Simulation summary

| formula | space group | theory | mean imaginary part of the interband dielectric function from 800 to 2500 nm |
|---|---|---|---|
| CaAlSi | P63/mmc | DFT (r2SCAN) | 16 |
| Ca2Mg3Si4 | C2/m | DFT (r2SCAN) | 15 |
| LaRhAl4Si2 | P4/mmm | DFT (r2SCAN) | 29 |
| Zr2IrPt | Amm2, orthorhombic | DFT (r2SCAN) | 36 |
| La2MgZn6 | P-3m1, trigonal | DFT (r2SCAN) | 46 |
| Mg3CuAu12 | P4/mmm | DFT (r2SCAN) | 21 |
| V3Mo2Ru | Cmmm, orthorhombic | DFT (r2SCAN) | 46 |
| CaGa2Ge2 | P-3m1, trigonal | DFT (r2SCAN) | 4.8 |
| ScPtSi | P-6m2, hexagonal | DFT (r2SCAN) | 19 |
| LaRh6Si3Sb | P-6m2, hexagonal | DFT (r2SCAN) | 27 |
| TaCoRh | P63/mmc, hexagonal | DFT (r2SCAN) | 39 |
| Ti6O | Cmmm | DFT (r2SCAN) | 35 |
| SrCd2Ge2 | I4/mmm | DFT (r2SCAN) | 17 |
| La2Rh3 | Fdd2, orthorhombic | DFT (r2SCAN) | 41 |
| Y2Sc3Ru2 | C2/m, monoclinic | DFT (r2SCAN) | 35 |
| BaAu11Ga | C2/m | DFT (r2SCAN) | 50 |
| La3Cu4Ge4 | Immm, orthorhombic | DFT (r2SCAN) | 26 |
| Zr2Rh3Zn | P-3m1, trigonal | DFT (r2SCAN) | 29 |
| Hf4GaAsN2 | P-6m2, hexagonal | DFT (r2SCAN) | 35 |
| Y6As5Te | C2/m | r2SCAN+rVV10 | 0.32 |
| CaPd6Ga4 | P-6m2, hexagonal | DFT (r2SCAN) | 43 |
| Ni2IrZnB | P4/mmm, tetragonal | DFT (r2SCAN) | 45 |
| Ca2MgAu3Ge4 | P-4m2, tetragonal | DFT (r2SCAN) | 31 |
| Ca2YMgO | P4/mmm, tetragonal | DFT (r2SCAN) | 16 |
| Sc3ZrNi2 | Pmc21, orthorhombic | DFT (r2SCAN) | 28 |
| Zr4Rh3Au | Imm2, orthorhombic | DFT (r2SCAN) | 39 |
| ScPdPtAu | I-4m2, tetragonal | DFT (r2SCAN) | 14 |
| VMoCr2 | P4/mmm, tetragonal | DFT (r2SCAN) | 22 |
| Ru2AlSi | P4/mmm | DFT (r2SCAN) | 3.3 |
| GeNbTe | P4/nmm, tetragonal | r2SCAN+rVV10 | 10 |
| Y2PdSi3 | Imm2 | DFT (r2SCAN) | 25 |
| CaCoGa4 | Pmma, orthorhombic | DFT (r2SCAN) | 22 |